Computed values

RuAl in Pm-3m, (5 5 -1) surface, unreconstructed, vicinal to (110), lowest-energy edge termination in PBEsol at midway chemical potentials, whose least coordinated atom is Al with 7 neighbours, with 0.5 more Al atoms per period than the crystal and its terraces would have / r2SCAN+rVV10 on rescaled PBEsol geometries (remark: not checked against measurements) / electron work function: 4.78 eV